When CoNi<sub>3</sub>F<sub>4</sub>Br<sub>4</sub> [Cm] is calculated with r2SCAN meta-GGA (remark: not the ground state; doubtful), the electron effective mass is 3.34 m0.